First-principles data

| formula | symmetry | method | lattice parameter a [angstrom] | cell parameter along the b axis [angstrom] | unit-cell edge length c [angstrom] |
|---|---|---|---|---|---|
| Cd2ZnS3 | Imm2 | r2SCAN | 4.013 | 12.12 | 5.745 |